[r2SCAN] β-silicon nitride, complex formed by an Al-for-Si substitution and a vacancy on the N sublattice, charge +2, on the N site with 3 Si at 1.73 Å (remark: such values missed their lab check): initial-state N 1s core-level binding-energy shift relative to the perfect crystal, averaged over 2 atoms 3.8 Å from the defect center = 1.64 eV, initial-state chemical shift of the nitrogen 1s binding energy for one atom 4.0 Å from the centre of the defect, referenced to the perfect lattice = 1.90 eV